Simulation summary

DD-PBE0 on HSE06 geometries predicts that Na on Sr's site next to Sc on Ti's site in tetragonal SrTiO3 in I4/mcm (charge -1, spin 1/2, about C1 symmetry, nucleus: Ti with 6 O at 1.86 to 2.07 Å, 2.05 Å from the atom with the most spin) (remark: this charge is never the stable one; some of the distortion may be the host's own) has a ⁴⁷Ti isotropic hyperfine coupling constant of 3.23 MHz, a dipolar hyperfine constant T for ⁴⁷Ti (A∥ = a_iso + 2T) of -0.18 MHz, an e²qQ/h of ⁴⁷Ti of -28.9 MHz and a Voronoi spin population of the atom of -0.028 electrons.
DD-PBE0 on HSE06 geometries predicts that Bi on Ti's site in anatase TiO2 in I41/amd (charge 0, spin 1/2, about D2d symmetry, nucleus: Ti with 6 O at 1.93 to 1.97 Å, 3.17 Å from the atom with the most spin, mean of 4 alike) (remark: this charge is never the stable one) has a ⁴⁷Ti isotropic hyperfine coupling constant of 2.21 MHz, a dipolar hyperfine constant T for ⁴⁷Ti (A∥ = a_iso + 2T) of 0.36 MHz, an e²qQ/h of ⁴⁷Ti of 15.3 MHz and a Voronoi spin population of the atom of 0.015 electrons.